Calculated properties

We ran MGGAC on Mg$_{14}$InBi in P4/mmm and found that its electronic DOS in a window of about ±0.4 eV centered on the Fermi energy is 0.375 states/eV per atom.